{"formula": "alpha-protactinium", "case": "substitutional Zr impurity, sublattice concentration 1/32", "xc": "PET-MAD-S 1.6 (machine-learned potential)", "ΔE_sub [eV]": -0.55}
{"formula": "(001)-oriented CuTeSe surface", "sg": "#198", "case": "9.4 Å thick", "xc": "PBEsol", "mean distance to the closest neighbouring atom [angstrom]": 2.516, "slab thickness between the outermost nuclei [angstrom]": 8.155, "shortest interatomic distance [angstrom]": 2.453}
{"formula": "Ti2NbSi6", "sg": "C222", "case": "neutral Si vacancy (14-fold site), 36-atom cell", "xc": "r2SCAN", "average displacement of first-nearest-neighbor atoms away from the defect site [angstrom]": 0.001, "maximum host-atom displacement [angstrom]": 0.141}
{"formula": "Ti5Co3Al2", "sg": "#123", "xc": "PET-OMat-S (machine-learned potential)", "second-order elastic constant C44 [GPa]": 67.92, "Poisson's ratio (Voigt–Reuss–Hill average)": 0.327, "speed of sound (longitudinal, polycrystalline) [km/s]": 6.083, "transverse elastic wave velocity in the polycrystal [km/s]": 3.084, "Debye temperature derived from elastic moduli [K]": 422.4}
{"formula": "Ti2Co3Ir", "sg": "#31", "xc": "PBEsol", "density of states within about 0.4 eV of the Fermi energy [states/eV per atom]": 0.982}
{"formula": "RhPtAg", "sg": "P4/nmm", "case": "Cu substituting for Ag, 12.5% Cu", "xc": "vdW-DF3-opt1", "density of states within about 0.4 eV of the Fermi energy [states/eV per atom]": 0.960}
{"formula": "Mg7In2", "sg": "#162", "case": "neutral O interstitial, 27-atom cell, In-rich growth conditions", "xc": "r2SCAN", "E_form [eV]": -4.85}
{"formula": "Nb2W", "case": "slab cut parallel to the (001) plane, thickness ≈ 10 Å", "xc": "PBEsol", "density of states within about 0.2 eV of the Fermi energy [states/eV per atom]": 1.321}
{"formula": "(110)-oriented Ti2W surface", "sg": "#139", "case": "11.3 Å thick", "xc": "r2SCAN+SOC", "surface energy per unit area [J/m^2]": 2.27}
{"formula": "ordered Cd0.375Zn0.625S0.625Se0.375", "sg": "#8", "case": "neutral vacancy on the Zn sublattice (site 4 of 5), 32-atom supercell", "xc": "r2SCAN+D3(BJ)-ATM", "remark": "doubtful", "total magnetic moment per cell [Bohr magnetons]": 0.222, "largest on-site spin moment [Bohr magnetons]": 0.102}
{"formula": "Ca3AuIn3Ge2", "sg": "#189", "xc": "PBEsol", "remark": "without LO-TO splitting", "top zone-centre optical mode [1/cm]": 202}
{"formula": "SrCaSe3S", "sg": "Aem2", "xc": "mBEEF", "ΔEf [eV atom⁻¹]": -1.46}